How well do first-principles methods describe spinel MgGa2O4 (Fd-3m)?

Lattice constant a. Measurements give 8.3 Å (H1_1 (spinel type), diffraction). Calculations give 8.337 Å with HSE06, 8.457 Å with PBE, 8.365 Å with PBEsol, 8.351 Å with r2SCAN and 8.28 Å with LDA.

C44. In the lab it is 129.9 GPa (spinel, single crystal, 295 K, resonant ultrasound spectroscopy), 129.87 GPa (spinel, single crystal, 295 K, resonant ultrasound spectroscopy) and 130 GPa (spinel, single crystal, 295 K, resonant ultrasound spectroscopy). Calculations give 111.5 GPa with SG4, 112.2 GPa with PBEsol, 119.7 GPa with r2SCAN, 122.8 GPa with HSE06 and 100.4 GPa with SevenNet-l3i5 (machine-learned potential).

Density. Experiment gives 5.298 g/cm³ (spinel, X-ray density), 5.317 g/cm³ (spinel, single crystal, X-ray density) and 5.33 g/cm³ (inverse spinel). Calculations give 5.319 g/cm³ with LDA, 5.22 g/cm³ with HSE06, 5.24 g/cm³ with r2SCAN+rVV10, 5.169 g/cm³ with PBEsol, 5.22 g/cm³ with r2SCAN and 5.002 g/cm³ with PBE.